Calculated properties

According to r2SCAN+rVV10, the reaction O-H* + SnCl4 → O-SnCl3* + HCl (first ligand exchange) on α-cristobalite SiO2(101) with 4.9 single silanols per nm² (1.63 nm² cell) has a final length of the Sn-O bond formed in the reaction of 1.92 Å.